First-principles data

GaN [F-43m], in shear on (111) along [1-10], other stresses relaxed by r2SCAN → smallest gallium–nitrogen separation at maximum stress between atoms that were neighbours at zero strain 1.93 angstrom, max. Ga-N interatomic distance at max. stress (zero-strain neighbor list) 2.02 angstrom